With DFT (r2SCAN), we obtain for MoZnSb [I4mm] a density of states within about 0.2 eV of the Fermi level of 0.770 states/eV per atom, a mean Fermi velocity of 2.670 10⁵ m/s, a Drude plasma energy (mean over directions) of 3.262 eV, a Drude plasma energy (in the basal plane) of 3.486 eV, a Drude plasma energy (along c) of 2.761 eV and a resistivity times mean free path, ρλ (mean over directions) of 14.00 10⁻¹⁶ Ω m². With PET-OMat-S+D3(BJ) (machine-learned potential), we obtain for RbCdSbBr₃Cl₃ [P1] (under uniaxial strain of -1.6% in the [100] direction) an energy relative to the unstrained cell of 0.407 meV/atom and a uniaxial stress, positive in tension of -0.244 GPa. Calculations on ordered Rb₀.₅K₀.₅Cl [Fm3̄m] with RPA@r2SCAN yield a formation energy of -2.20 eV/atom. Calculations on IrPtCuGa [F4̄3m] with HSEsol+SOC yield a density of states within about 0.2 eV of the Fermi level of 0.265 states/eV per atom and a mean Fermi velocity of 7.775 10⁵ m/s. With PET-OMAD-S (machine-learned potential), we obtain for ordered YSi₁.₅Ge₀.₅ [C222₁] a shear modulus (Hill average) of 25.59 GPa, a Young's modulus (Hill average) of 69.50 GPa, a highest zone-centre vibration of the computed cell of 428.2 cm⁻¹, an energy of mixing from YSi2 and YGe2 in the I41/amd structure of 10.45 meV/atom, a Poisson's ratio (Hill average) of 0.358 and a longitudinal speed of sound in a polycrystal of 4.914 km/s. With DFT (r2SCAN), we obtain for Cs₄BaSr₃Bi₄ [I4̄2m] ((001) in-plane biaxial strain of +0.8%) a lowest optical phonon at the zone centre (negative if imaginary) of 24.03 cm⁻¹. With DFT-PBEsol, we obtain for TlTeS [P1] (+1.5% biaxial strain in the (001) plane) a volume of 29.2 Å³/atom. Calculations on Be₂ZnSSe₂ [Cmc2₁] with evGW@r2SCAN yield a computed smallest direct gap of 5.150 eV. With MS-B86bl, we obtain for CaCdNH [P63mc] a formation energy of -0.21 eV/atom. Calculations on Na₄Ag₂Br₃Cl₃ [Amm2] with DFT (r2SCAN) yield a mean distance from Br to its 6 nearest neighbours of 2.893 Å. Calculations on TiPt₂S₃Se₃ [P3m1] with PBEsol+DMFT yield a largest lasting moment of a d shell in the paramagnet of 0.049 μB, a largest instantaneous moment of a d shell of 1.466 μB and a mass enhancement of the quasiparticles of 1.092. With hybrid DFT (HSE06), we obtain for MnFe₂Co₃ [P4/mmm] a volume of 12.0 Å³/atom.